Computed values

Compound & Space group & Case & Theory & Remark & Result \\
\hline
Co$_3$Ga$_2$ & P4/mmm & (110)-oriented surface, d$_{slab}$ = 4.0 Å & GGA-PBEsol & - & magnetic moment 0.77 μB per atom \\
AlAu$_4$MgSc$_2$ & R-3m & In substitutional on Mg ($\mathrm{In_{Mg}}$), 1 out of 4 & r²SCAN & - & lattice constant a 4.681 Å; lattice constant c 22.84 Å; mean distance from the doped site to its 8 nearest neighbours 2.966 Å; change in volume per atom 0.526 % \\
Ca$_2$Ge$_4$Pt$_3$Ta & C222 & - & r²SCAN & - & lattice constant a 5.871 Å; lattice constant b 5.876 Å; lattice constant c 11.05 Å \\
Cd$_4$Cs$_7$KPb$_4$ & Cm & dopants close together & PET-MAD-S 1.6 (machine-learned potential) & - & interaction energy of the pair (negative for attraction) 0.014 eV \\
Ta5Co & C2/m & (100) surface, 14.4 Å film & HSE12s & doubtful: the cells may be in different spin or electronic states, so their differences needn't come from the stated change & density of states within about 0.2 eV of the Fermi level 0.702 states/eV per atom \\
Ge$_2$Mn$_3$SiZr$_3$ & P-62m & - & HSEsol & - & magnetic moment 0.94 μB per atom \\
ordered inverse spinel O$_4$TiZn$_2$ & - & P substitutional on O ($\mathrm{P_{O}}$) (next to 1 Ti and 3 Zn), 1 out of 16 & r²SCAN & - & substitution energy 5.94 eV \\
Cr3Co & Cmcm & (001) surface, 6.0 Å film & PET-OMat-S (machine-learned potential) & - & surface energy 2.76 J/m² \\
AuNb$_5$ & P-1 & - & r²SCAN & - & volume 17.9 Å³ per atom \\
Au$_5$Cu & Amm2 & - & EAM (force field) & - & volume 16.2 Å³ per atom \\
Ba$_2$Br$_3$Cl$_4$Cs$_4$I & Amm2 & - & PBE0 & - & calculated band gap 5.73 eV \\
C$_3$NSe$_4$Y$_8$ & R-3m & P substitutional on Se ($\mathrm{P_{Se}}$) (site 1 of 2), 1 out of 8 & GGA-PBEsol & - & substitution energy 1.18 eV \\
Cd$_3$MgS$_3$Se & Cm & - & PET-OMAD-S (machine-learned potential) & - & lowest optical phonon at the zone centre (negative if imaginary) 38.92 cm⁻¹ \\
InTaO3 & C2/m & (010) surface, 8.3 Å film & HSE & - & calculated band gap 2.22 eV \\
FeGeRh$_2$ & - & slab model of the (100) surface, slab thickness of about 8 Å, surface indexed in the ordered cell & HSE & - & work function 4.48 eV \\
N$_2$PtY$_2$ & I4/mmm & neutral antisite Pt on the Y sublattice ($\mathrm{Pt_{Y}}$), 25-atom supercell, referenced to the pure elements & r2SCAN+SOC & doubtful: it includes the strain energy of another functional's geometry & formation energy 6.75 eV \\